HSE06 predicts that Nb2Co3Al (10-10) (No. 194) (8.4 Å film) has a calculated band-gap energy of 0.0 eV.

HSEsol predicts that ordered Sn0.25Ge0.75S0.25Te0.75 (No. 6) has a calculated band-gap energy of 0.2 eV.

r²SCAN predicts that Zr2N2O (C2/m) has a calculated band-gap energy of 2.1 eV.

HSE06 predicts that ordered Zr2.5Ti0.5Ir (No. 115) has a calculated band-gap energy of 0.0 eV.

HSE06 predicts that a (11-20) film of Ti2GaN (about 9 Å thick (on the ordered crystal's own axes)) has a calculated band-gap energy of 0.0 eV.

HSE06 gives MgNiIn (100) (No. 62) (4.3 Å film) a calculated band-gap energy of 0.0 eV.

HSE06 predicts that IrSbS (100) (No. 29) (9.0 Å film) has a calculated band-gap energy of 0.7 eV.

HSE06 gives the (110) surface of InSnBi (F-43m) (12.9 Å film) a calculated band-gap energy of 0.0 eV.

HSE03+SOC gives a thin film exposing the (11-20) face of CaNiSi2 (about 8 Å thick (on the ordered crystal's own axes)) a calculated band-gap energy of 0.0 eV.

r²SCAN predicts that MgGa2O4 (magnesium gallium oxide) (No. 160) has a calculated band-gap energy of 3.3 eV.

HSE06 predicts that a thin film exposing the (110) face of Ir4Co5 (about 11 Å thick ({100} on the underlying cubic axes)) has a calculated band-gap energy of 0.0 eV.

PBEsol predicts that ordered Cd0.8Zn0.2S0.2Te0.8 (11-20) (No. 160) (6.6 Å film) has a calculated band-gap energy of 1.5 eV.

HSE06 predicts that TiPtAu (110) (No. 129) (9.5 Å film) has a calculated band-gap energy of 0.0 eV.

HSE06 gives Ca3STe2 (11-20) (No. 164) (8.6 Å film) a calculated band-gap energy of 2.7 eV.

r²SCAN+rVV10 gives an atomically thin sheet of SrGe2P2 (No. 166) (2 layers) a calculated band-gap energy of 0.2 eV.

Hartree-Fock predicts that Ba2SnTe3 (No. 15) has a calculated band-gap energy of 7.0 eV.